formula, case, theory, remark, lowest-energy charge state over the entire Si0.5Ge0.5 bandgap [e]
a Ge dangling bond (backed by two Si and one Ge) with added H near the interface of SiO2 on relaxed Si0.5Ge0.5(001), 1.4 Å into the Si0.5Ge0.5 from interface 1, HISS, one site in one model; shallow levels aren't counted; a lower structure may be missing, 0.00